{"compound": "PbAl2ZrO6", "space_group": "I-42m", "method": "GGA-PBE", "hole mass (harmonic mean over directions) [m_e]": 0.798}
{"compound": "Ti2SnGeO8", "space_group": "Cmm2", "method": "LDA", "hole mass (harmonic mean over directions) [m_e]": 1.622}